Computed values

formula  space group  system  functional  energy of formation [eV]
RuPt2Ni2Al5  P4mm, tetragonal  neutral V(Ni) (14-fold site), 40-atom cell, from the pure elements  PET-OMat-S (machine-learned potential)  1.32